{"formula": "NaPbBiTe3", "sg": "Imm2", "xc": "r²SCAN+rVV10", "E_form [eV/atom]": -0.57}
{"formula": "CaPtIn", "sg": "#62", "xc": "GGA-PBE", "E_form [eV/atom]": -0.83}
{"formula": "U₃Zr₂Ir₁₅", "sg": "#123", "xc": "r²SCAN", "E_form [eV/atom]": -0.75}
{"formula": "BaSrSnS4", "sg": "Ama2", "xc": "GGA-PBE", "E_form [eV/atom]": -1.44}